crystal & symmetry & system & theory & maximum spin magnetic moment on a single atom [Bohr magnetons] \\
\hline
TiVO4 & Pmn21, #31 & +4.5% shear strain between [001] and [100] & DFT (LDA) & 0.813 \\
Fe4GeSi4 & P21/m, #11 & - & DFT-PBE & 1.480 \\